Simulation summary

wurtzite aluminum nitride, Ge on the Al site next to Ti on the Al site, charge +1, spin 1/2, about Cs symmetry, nucleus: N with 3 Al at 1.87 to 1.90 Å and 1 Ti at 1.95 Å, 1.95 Å from the atom with the most spin, mean of 2 alike by DD-PBE0 on HSE06 geometries => isotropic ¹⁴N hfcc -2.69 MHz, nitrogen-14 anisotropic hyperfine parameter (A∥ − a)/2 0.44 MHz, e²Qq/h (¹⁴N) -0.89 MHz, Voronoi spin population of the atom 0.001 electrons
In-Zn-O in the amorphous phase (In:Zn at. ratio 2:1), O atom (bonded to 2 In and 2 Zn; 3.57 Å from the defect) at interstitial H (charge -1; as a hydroxyl; nearest metals In at 2.6 Å, In at 2.8 Å, In at 2.8 Å, In at 2.8 Å and In at 3.2 Å) by r2SCAN meta-GGA (remark: such values missed their lab check; a learned potential made the glass; it may ionize in a larger cell; metals trap two of the electrons, and in HSE06 such forms are almost never as stable as charge +1; includes a lasting rearrangement of the glass) => C_Q(¹⁷O) -2.65 MHz, EFG asymmetry parameter η 0.70
amorphous In-Ga-Zn oxide (In:Ga:Zn = 1:3:6), In atom (bonded to 5 O and 1 H; to 6 O without the defect; 2.10 Å from the defect) at an O vacancy holding two H (charge 0; as two H on metals; the missing O was bonded to 3 In and 1 Zn; nearest metals Zn at 2.3 Å, In at 2.3 Å, In at 2.4 Å, In at 2.5 Å and In at 3.0 Å) by r2SCAN meta-GGA (remark: such values missed their lab check, which had only other elements; a learned potential made the glass) => quadrupole coupling constant C_Q of ¹¹⁵In -137 MHz, EFG asymmetry parameter η 0.58
Al(CH₃)F₂ on Al/Ru-terminated RuAl(110) by rev-vdW-DF2 (remark: this method missed its lab check on binding energies) => adsorption Gibbs free energy ΔG_ads(T, p) at T = 200 °C and p = 10 Pa, harmonic approximation -0.36 eV, adsorption Gibbs free energy ΔG_ads(T, p) at T = 300 °C and p = 10 Pa, harmonic approximation -0.08 eV, adsorption Gibbs free energy ΔG_ads(T, p) at T = 400 °C and p = 10 Pa, harmonic approximation 0.18 eV
SiO₂ (silicon dioxide) (P4₁2₁2), α-cristobalite structure, shear system (011)[100], remaining stresses zero by r2SCAN meta-GGA (remark: past the first instability in r2SCAN) => volumetric strain at a shear strain of 49% -15.6 %, volumetric strain at a shear strain of 50.7% -15.7 %, volumetric strain at a shear strain of 52.5% -15.6 %, volumetric strain at a shear strain of 56% -18.6 %
HfO₂/SiO₂ on s-Si₀.₇₅Ge₀.₂₅(001) (pseudomorphic to Si), Si atom (bonded to 3 Si at 2.31 to 2.33 Å and 1 Ge at 2.37 Å; 4.0 Å from the defect's centre; 6.0 Å into the Si0.75Ge0.25 from the Si0.75Ge0.25/SiO2 interface at the channel's upper face) at C on Si's site with added H (charge 0; spin moment 1 μB; 3.1 Å into the Si0.75Ge0.25 from the Si0.75Ge0.25/SiO2 interface at the channel's upper face) in a stack by PBEsol ΔSCF on HSE06 geometries (remark: atoms' shifts narrowly missed their lab check; one small model of the interface; the alloy is an ordered stand-in; the mean of any spin-split line; the frozen core made Si's shifts 12% too large in test molecules) => ΔE_B(Si 2p) with respect to the mean E_B inside the Si₀.₇₅Ge₀.₂₅ without the defect -0.16 eV
the aqueous equilibrium [ZnI(H2O)5]⁺ + I⁻ ⇌ [ZnI2(H2O)2] + 3 H2O by ωB97M-V/SMD//B3LYP-D4 with no outer waters (remark: this method missed its lab check; the method's mean absolute error on like measurements is 9.3 log units) => base-10 logarithm of the binding constant K at 25 °C 6.4, standard molar Gibbs energy of reaction at 25 °C -36.5 kJ mol⁻¹
HCOOH* → CHOH* + O* on acac-precovered Rh(111) (1.9 acac/nm²), 1.57 nm² cell, acac: acetylacetonate by optB88-vdW//rev-vdW-DF2 (remark: the same calculation in rev-vdW-DF2 missed its lab check on clean surfaces' barriers; the barrier may be too high, as the path starts above the reactants' lowest state; the clean surface's value is doubtful; the clean surface's cell may differ in width) => coverage-induced shift of the transition-state energy from its clean-surface value, both relative to the gas phase -0.01 eV
amorphous In-Zn oxide (In:Zn = 1:5), In atom (bonded to 5 O; 3.10 Å from the defect) at an O vacancy holding two H (charge +2; as one H on metal and a hydroxyl; the missing O was bonded to 4 Zn; nearest metals Zn at 1.7 Å, Zn at 2.0 Å, Zn at 2.2 Å, Zn at 2.6 Å and In at 3.1 Å) by r2SCAN meta-GGA (remark: such values missed their lab check, which had only other elements; a learned potential made the glass; includes a lasting rearrangement of the glass) => quadrupole coupling constant C_Q of ¹¹⁵In -207 MHz, EFG asymmetry parameter η 0.48
zinc-blende gallium(III) phosphide, Pt on the Ga site by r2SCAN meta-GGA (remark: this charge state isn't settled) => nearest-neighbour Pt–P distance, charge state -1 2.31 Å, Δr(Pt) from the lattice site, q = -1 0.15 Å
the reaction CoH(PF3)4* → CoH(PF3)3* + PF3* on Co/Si-terminated CoSi2(110) by harmonic transition-state theory on rev-vdW-DF2 (remark: this method missed its lab check on barriers) => log10 k_fwd (s⁻¹) at 200 °C -1.0, log10 k_fwd (s⁻¹) at 300 °C 1.7, log10 k_fwd (s⁻¹) at 400 °C 3.5, 300 °C reverse rate constant per site at unit coverages, log10(k/s⁻¹) -17.9, log10 of the probability of reaction per surface impingement from the gas at 300 °C -11.6
Ni segregated to the Σ3(110) twist grain boundary of bcc Mo, solute concentration at the boundary of 1 atom/0.84 nm² by r2SCAN meta-GGA (remark: this method missed its lab check) => minimum segregation energy over all sites, relative to a substitutional site in bulk Mo (negative if bound) -0.40 eV
In-Ga-O in the amorphous phase (In:Ga at. ratio 1:5), O atom (bonded to 1 In and 2 Ga at 1.79 to 2.16 Å), sample 4, generated by quenching, no defect introduced by r2SCAN with semicore states (remark: such values missed their lab check; a learned potential made the glass) => C_Q(¹⁷O) 5.12 MHz
Nb in place of one Si atom in the top plane of the Si-terminated Mo3Si(110) surface by RPBE on rescaled rev-vdW-DF2 geometries (remark: the same calculation in rev-vdW-DF2 missed its lab check on pure metals) => substitution energy E_sub (Nb on the Si site, elemental solid reference states) 2.13 eV, impurity segregation energy, E(this site) − E(same site type 3.2 Å deep) 0.24 eV
Cu3Pt (Pm-3m), (111) surface, L12 structure, 17.0 Å slab, relaxed in the 1×1 cell, cut between atomic planes 2.13 Å apart, with Cu and Pt outermost on both sides, for the Pt atom 0.01 Å below the outermost atom by r2SCAN meta-GGA => outward displacement from the ideal bulk position -0.03 Å, lateral displacement relative to the bulk-terminated position 0.00 Å, q_Bader -0.65 e, closest Pt-Cu contact 2.58 Å
InSb (F-43m) with Se replacing 3.12% of the Sb atoms (4.5×10²⁰ cm⁻³), periodic impurity array (q = 0), undoped r2SCAN+rVV10 latt. params., w/o SOC by r2SCAN meta-GGA (remark: not checked against measurements) => ε_F − ε_c for rigid undoped-host bands at matched electron concentration 0.942 eV, electronic density of states at E_F from the undoped band structure, rigidly filled with the same number of conduction electrons 2.6e+21 per eV per cm³
initially bare rutile GeO2(110), after replacing 3.7 O per nm² by 2 Cl each, 1.07 nm² cell by RPBE//r2SCAN+rVV10 (remark: sensitive to the slab's thickness) => modification-induced vacuum level shift, measured against the potential deep inside the slab 0.08 eV
gas-phase dissociative ionization e⁻ + AlMe2(hmds) → AlMe2⁺ + hmds + 2 e⁻, hmds: bis(trimethylsilyl)amido by r2SCAN-D4//ωB97X-D3(BJ) (remark: not checked against measurements) => 0 K thermochemical threshold energy 10.85 eV
Li at an Ta site in a-Cu₅₀Ta₅₀, site-averaged by r2SCAN meta-GGA (remark: this method missed its lab check; a learned potential made the glass; some hops end in hardly any well; only 1 site gave a value; sites were chosen for an easy hop of the host's atom) => difference in vacancy-mediated diffusion activation energy from Ta self-diffusion, taken as barrier difference less vacancy binding energy -0.92 eV
wurtzite zinc(II) oxide (P6₃mc), Ag on the Zn site next to S on the O site, charge 0, spin 1/2, about C3v symmetry, nucleus: Zn with 4 O at 1.95 to 2.01 Å, 2.95 Å from the atom with the most spin, mean of 3 alike by HSE06 hybrid DFT (remark: the isotropic part lacks core polarization) => a_iso(⁶⁷Zn) -3.38 MHz, axial component (A∥ − A_iso)/2 of the ⁶⁷Zn hyperfine tensor 0.24 MHz
a-In–Ga–Zn–O with cation ratio In:Ga:Zn = 1:2:1, Ga atom (bonded to 4 O; 2.47 Å from the defect) at an O vacancy holding two H (charge +2; as one H on metal and a hydroxyl; the missing O was bonded to 1 In, 1 Ga and 1 Zn; nearest metals Zn at 1.9 Å, Ga at 2.1 Å, In at 2.9 Å, Ga at 3.3 Å and Ga at 3.3 Å) by r2SCAN meta-GGA (remark: not checked against measurements; a learned potential made the glass; without the cell's charged background, about 0.2 eV higher per unit of positive charge; with the core hole its sign may differ) => ΔE_B(Ga 1s, initial state) with respect to the pristine-film Ga average 0.17 eV, initial-state gallium 1s core-electron binding energy minus that of the same atom without the defect 0.41 eV
monoclinic hafnium dioxide (P2₁/c), Nb on the Hf site next to S on the O site, charge -1, spin 1, on the O site with 3 Hf at a mean 2.08 Å, about C1 symmetry, nucleus: Hf with 6 O at 2.03 to 2.26 Å and 1 S at 2.53 Å, 3.48 Å from the atom with the most spin by HSE06 hybrid DFT => Voronoi spin population of the atom 0.010 electrons, s-projected spin magnetization within the atom's PAW sphere 0.001 electrons, d-orbital spin population in the atom's PAW sphere 0.007 electrons
the reaction Cu(acac)2* + H* → Cu(acac)* + Hacac* on Al/Cu-terminated η2-CuAl(001) (axes b < c < a), Hacac: acetylacetone (enol), acac: acetylacetonate by harmonic transition-state theory on RPBE//rev-vdW-DF2 (remark: the path's real top is probably higher; only an estimate, as no saddle converged) => log₁₀(k_1/s⁻¹), forward step, per site with θ = 1 for each adsorbed reactant, T = 200 °C -3.9, log₁₀(k_1/s⁻¹), forward step, per site with θ = 1 for each adsorbed reactant, T = 300 °C -1.0, log₁₀(k_1/s⁻¹), forward step, per site with θ = 1 for each adsorbed reactant, T = 400 °C 1.0, 300 °C reverse rate constant per site at unit coverages, log10(k/s⁻¹) 0.1
HfSiO4 (I41/amd), B on Si's site next to La on Hf's site, charge -1, Cs symmetry by RPBE at r2SCAN's lattice => average distance between the defect B atom and 4 neighboring O atoms 1.477 Å
IrO₂ (iridium dioxide) (P4₂/mnm), interstitial Cl atom, energetically most favorable site, Cl supplied by HCl precursor, H₂ given off by RPBE on rescaled r2SCAN geometries (remark: not checked against measurements) => solution energy without ZPE correction 7.11 eV, dissolution energy with r2SCAN zero-point correction 7.13 eV
Ga-Zn-O in the amorphous phase (Ga:Zn at. ratio 5:1), Ga atom (bonded to 5 O; 2.29 Å from the defect) at interstitial H (charge -1; as a hydroxyl; nearest metals Ga at 2.3 Å, Ga at 2.6 Å, Ga at 2.7 Å, Zn at 3.0 Å and Ga at 3.2 Å) by r2SCAN meta-GGA (remark: such values missed their lab check; a learned potential made the glass; metals trap two of the electrons; includes a lasting rearrangement of the glass) => quadrupole interaction constant C_Q of the ⁷¹Ga nucleus 9.8 MHz, EFG asymmetry parameter η 0.48
an extra Ta atom in amorphous Hf41Si11N48, relaxed from the largest voids, mean over sites by r2SCAN meta-GGA (remark: a learned potential made the glass) => atoms-in-molecules (AIM) charge on Ta in its relaxed site 1.46 e, atomic volume of Ta at its relaxed site from Bader analysis 14.9 Å3, on-site magnetic moment of tantalum in its relaxed configuration 0 Bohr magnetons, shortest interatomic distance from Ta after relaxation 2.07 Å
perovskite-type SrTiO₃/LaScO₃ superlattice with (001) interfaces, 1:1 layering, zero stress, Pc, pc axes labelled a ≤ b, monodomain at 0 K, strain held fixed by r2SCAN+rVV10 with PBEsol's Born charges and ε∞ (remark: this method missed its lab check; the cell is polar, so this may be a frozen ferroelectric's response; omits the quantum motion that keeps real SrTiO3 non-polar) => lowest principal static k-value 32.4, principal static dielectric constant ε_2 (ε_1 ≤ ε_2 ≤ ε_3) 49.5, maximum static dielectric eigenvalue ε_max 54.7
Ti₇₂C₁₈N₁₀ in the amorphous state, melt-and-quench method by DFT (PBEsol) (remark: a learned potential made the glass) => gravimetric density 4.74 g/cc
interstitial carbon near the 4H-SiC(112̄0)/SiO₂ interface, 0.7 Å into the 4H-SiC from interface 2, bonded to 1 C + 3 Si at charge +2, bonded to 1 C + 3 Si at charge -2, Fermi level at the VBM of 4H-SiC, against graphite by HISS (remark: one site in one model; includes a wider rearrangement of the stack; the defect moves or rebonds away from this site; not checked against measurements) => formation energy of the 0 charge state 1.56 eV
reaction of HF with Zr(OH)₂F–OZr(OH)₃ (model compound for ZrO₂) that cleaves the Zr–O linkage in aqueous solution, 3 additional explicit waters, etchant concentration 1 mol/L, via initial coordination of the entering group to the metal by ωB97M-V/C-PCM//B3LYP-D4 (remark: this method missed its lab check; the metal has fewer neighbors than in many solids, so may react far more easily than its film; the metal may hold too few waters; ωB97M-V's barriers on metals are below measured ones; forms with a further bridge, which can be much lower, were left out) => effective activation Gibbs energy at 25 °C (maximum rise above the lowest preceding minimum, reactants included) 64.1 kJ mol⁻¹, log10 of the pseudo-first-order Eyring rate constant per bond in s⁻¹ at 25 °C and 1 mol/L etchant 1.6
aqueous-phase scission of the zirconium–oxygen bond in Zr(OH)₃-OZr(OH)₃ (a molecular model for ZrO₂) by the HF₂⁻ ion, explicit solvation +1 H₂O, etchant 1 mol·L⁻¹, initial binding of the incoming group at the metal by LC-ωPBE-D3(BJ)/SMD//B3LYP-D4 (remark: this method missed its lab check; includes the metal's uptake of water; the metal may hold too few waters; with so few waters the separated reactants lie too high, so the etchant seems too reactive; forms with a further bridge, which can be much lower, were left out) => reactant-complex free energy at 25 °C, referenced to the free reactants 0.1 kJ mol⁻¹, Gibbs free energy of the first transition state (Zr-F bond formation) relative to the separated reactants at 25 °C 13.2 kJ mol⁻¹, G_rel of the 1st intermediate (intact bond, new metal-bound group other than H2O, T = 25 °C, referenced to separated reactants) -58.5 kJ mol⁻¹, ΔG(separated reactants → transition state 2) for forming the Zr–F bond at 25 °C -35.7 kJ mol⁻¹, ΔG(IM2) relative to isolated reactants (bond unbroken, new metal-bound group other than H₂O, T = 25 °C) -113.4 kJ mol⁻¹, ΔG(TS3, H transfer) vs. separated reactants at 25 °C -57.3 kJ mol⁻¹